First-principles data

Ca6Pd2In in Immm, no. 71 was studied in r2SCAN, where its spontaneous magnetization equals 0.030 T and its P(E_F) equals -33 %. ScZrPd6 in P4/mmm, no. 123 was studied in r2SCAN, where its calculated band gap equals 0.00 eV.